First-principles data

Calculations on La<sub>5</sub>Sn<sub>2</sub>Ge in Pbam with r2SCAN yield a total DOS at the Fermi energy calculated with SOC of 0.53 per eV per atom.